DFT results

At the PBE0-D3(BJ) on r²SCAN+rVV10 geometries level, the reaction Si-H + H2 → Si-H + H2 of one molecule with one Si-H bond in a-SiC:H with 42 at.% H (modeled as Si$_{40}$C$_{44}$H$_{60}$) (single 1.48 Å bond chosen as typical, d(Si–H) = 1.48 Å and d(Si–C) = 1.84, 1.88, 1.95 Å at the attacked Si, leaving H coordinated to 1 Si) (remark: the glass is a bond-switching model) shows a computed E$_g$ (Γ point, unreacted cell without the molecule) of 4.57 eV, a computed zone-center band gap of the supercell with the intact molecule next to the reaction site of 4.55 eV, a computed gamma-point energy gap of the simulation cell at the TS geometry of 4.38 eV and a computed Γ-point band gap of the product supercell of 4.57 eV.

According to PBE0-D3(BJ) on r²SCAN+rVV10 geometries, the reaction Si-CH3 + HF → Si-F + CH4 of one molecule with one Si-CH3 bond in Si$_{36}$N$_{22}$C$_{28}$H$_{54}$ model of a-SiCN:H at 39 at% H (for one representative 1.86 Å Si–C bond, attacked Si coordinated by 3 N and 1 C, leaving C by 3 H and 1 Si, at 109°, 112° and 113° to the breaking bond) (remark: the glass is a bond-switching model) has a computed E$_g$ (Γ point, unreacted cell without the molecule) of 5.49 eV, a computed zone-center band gap of the supercell with the intact molecule next to the reaction site of 5.58 eV, a computed gamma-point energy gap of the simulation cell at the TS geometry of 5.44 eV and a computed Γ-point band gap of the product supercell of 5.55 eV.

According to PBE0-D3(BJ) on r²SCAN+rVV10 geometries, the reaction P-O + HF → P-F + H-O of one molecule with one P-O bond in phosphosilicate glass with one P to eight Si (modelled as Si32P4O74) (at one 1.57 Å bond picked as typical, with the attacked P bonded to 4 O, and the leaving O to 1 P and 1 Si at an angle of 132° to the bond) (remark: the glass is a bond-switching model) has a computed E$_g$ (Γ point, unreacted cell without the molecule) of 7.93 eV, a computed zone-center band gap of the supercell with the intact molecule next to the reaction site of 7.95 eV and a computed Γ-point band gap of the product supercell of 7.88 eV.

According to r²SCAN+rVV10, the reaction Si-O + HCl → Si-Cl + H-O of one molecule with one Si-O bond in porous organosilica glass (SiCOH) with Me/Si = 2/3 (simulation cell: Si$_{27}$C$_{18}$O$_{45}$H$_{54}$) (single typical site: bond length 1.61 Å, Si under attack with 4 O neighbors, departing O with 2 Si neighbors and a bond angle of 149°) (remark: the glass is a bond-switching model) has a computed E$_g$ (Γ point, unreacted cell without the molecule) of 6.24 eV, a computed zone-center band gap of the supercell with the intact molecule next to the reaction site of 6.21 eV, a computed gamma-point energy gap of the simulation cell at the TS geometry of 5.73 eV and a computed Γ-point band gap of the product supercell of 6.05 eV.

At the PBE0-D3(BJ) on r²SCAN+rVV10 geometries level, the reaction Si-O + H2O → Si-OH + H-O of one molecule with one Si-O bond in Si$_{40}$O$_{40}$N$_{18}$C$_{10}$H$_{14}$ model of amorphous SiOCN with 11 at.% hydrogen (one representative 1.66 Å bond in a 120° Si–O–Si linkage, with 2 O, 1 N and 1 C ligands on the attacked Si and 2 Si on the leaving O) (remark: the glass is a bond-switching model) shows a computed E$_g$ (Γ point, unreacted cell without the molecule) of 6.04 eV and a computed zone-center band gap of the supercell with the intact molecule next to the reaction site of 6.08 eV.

According to PBE0-D3(BJ) on r²SCAN+rVV10 geometries, the reaction Si-N + H2 → Si-H + H-N of one molecule with one Si-N bond in amorphous phase of Si$_3$N$_4$ (scission of a representative 1.74 Å bond, with 4 N around the attacked silicon and 3 Si around the leaving nitrogen, whose other bonds lie 109° and 130° from it) (remark: a learned potential made the glass; the attacked bond doesn't fully break) has a computed gamma-point energy gap of the simulation cell at the TS geometry of 4.95 eV and a computed Γ-point band gap of the product supercell of 4.95 eV.

According to PBE0-D3(BJ) on r²SCAN+rVV10 geometries, the reaction Si-N + HBr → Si-Br + H-N of one molecule with one Si-N bond in amorphous Si2N2O (at one 1.73 Å bond picked for a low transition state, with the attacked Si bonded to 1 O and 3 N, and the leaving N to 3 Si at angles of 93° and 156° to the bond) (remark: a learned potential made the glass) has a computed E$_g$ (Γ point, unreacted cell without the molecule) of 4.96 eV and a computed zone-center band gap of the supercell with the intact molecule next to the reaction site of 4.94 eV.

According to PBE0-D3(BJ) on r²SCAN+rVV10 geometries, the reaction Ca-O + H2O → Ca-OH + H-O of one molecule with one Ca-O bond in amorphous phase of CaMgSi$_2$O$_6$ (at one 2.24 Å bond picked for a low transition state, with the attacked Ca bonded to 5 O, and the leaving O to 1 Si, 1 Mg and 1 Ca at angles of 99° and 107° to the bond) (remark: a learned potential made the glass; the attacked bond doesn't fully break) has a computed gamma-point energy gap of the simulation cell at the TS geometry of 6.70 eV and a computed Γ-point band gap of the product supercell of 6.66 eV.